Computed values

tetragonal Fe7Ge [P4/mmm, tetragonal] was studied in DFT (r2SCAN), where its G equals 66 GPa and its Young's modulus of elasticity equals 173 GPa. cubic Laves phase lanthanum dialuminide [Fd-3m, cubic] was studied in DFT (r2SCAN), where its G equals 48 GPa and its Young's modulus of elasticity equals 118 GPa. BaMgPF [P4/nmm] was studied in DFT (r2SCAN), where its G equals 31 GPa and its Young's modulus of elasticity equals 78 GPa. cubic scandium trifluoride was studied in DFT (r2SCAN), where its G equals 44 GPa and its Young's modulus of elasticity equals 115 GPa. Within DFT (r2SCAN), skutterudite CeFe4P12 is found to have a G of 145 GPa and a Young's modulus of elasticity of 339 GPa. orthorhombic Ca3Al2Ge2 [Immm, orthorhombic] was studied in DFT (r2SCAN), where its G equals 38 GPa and its Young's modulus of elasticity equals 90 GPa. Within DFT (r2SCAN), orthorhombic SnIrO4 [Cmmm, orthorhombic] is found to have a G of 91 GPa and a Young's modulus of elasticity of 241 GPa. Ni2TiO4 [Fd-3m] was studied in DFT (r2SCAN), where its G equals 73 GPa and its Young's modulus of elasticity equals 195 GPa. Within DFT (PBEsol), tetragonal LaScGe [I4/mmm, tetragonal] is found to have a G of 23.7 GPa and a Young's modulus of elasticity of 63 GPa. orthorhombic ZnBeGe2N4 [Pmn2_1, orthorhombic] was studied in DFT (r2SCAN), where its G equals 128.2 GPa and its Young's modulus of elasticity equals 316 GPa. Within DFT (r2SCAN), murashkoite (iron monophosphide) is found to have a G of 146 GPa and a Young's modulus of elasticity of 340 GPa. delafossite copper(I) aluminate [R-3m, rhombohedral] was studied in DFT (r2SCAN), where its G equals 89 GPa and its Young's modulus of elasticity equals 230 GPa. Within DFT (r2SCAN), tetragonal Cu4TiS4 [I-42m, tetragonal] is found to have a G of 40 GPa and a Young's modulus of elasticity of 103 GPa. CaAg2Se2 [P-3m1] was studied in DFT (r2SCAN), where its G equals 24 GPa and its Young's modulus of elasticity equals 63 GPa. Within DFT (r2SCAN), hexagonal Zr6FeSb2 [P-62m, hexagonal] is found to have a G of 54 GPa and a Young's modulus of elasticity of 139 GPa. TmNiSn [Pnma] was studied in r2SCAN+rVV10, where its G equals 48.6 GPa and its Young's modulus of elasticity equals 127 GPa. Within DFT (r2SCAN), cubic magnesium cobaltite [Fd-3m, cubic] is found to have a G of 84 GPa and a Young's modulus of elasticity of 222 GPa. Within DFT (r2SCAN), Al5Si [Cmmm] is found to have a G of 32 GPa and a Young's modulus of elasticity of 85 GPa. Within DFT (r2SCAN), tetragonal Ti4CrC4 [I4/m, tetragonal] is found to have a G of 163 GPa and a Young's modulus of elasticity of 385 GPa. Within DFT (r2SCAN), scheelite zirconium germanate is found to have a G of 96 GPa and a Young's modulus of elasticity of 252 GPa. cubic Sr3Ir4Si4 [I-43m, cubic] was studied in DFT (r2SCAN), where its G equals 62 GPa and its Young's modulus of elasticity equals 160 GPa. Ni3Sn-type La3Al [P6_3/mmc, hexagonal] was studied in DFT (r2SCAN), where its G equals 20 GPa and its Young's modulus of elasticity equals 52 GPa. tetragonal Ag2CdGeTe4 [I-4, tetragonal] was studied in DFT (r2SCAN), where its G equals 14 GPa and its Young's modulus of elasticity equals 38 GPa. alpha-strontium cyanamide was studied in DFT (r2SCAN), where its G equals 17 GPa and its Young's modulus of elasticity equals 47 GPa.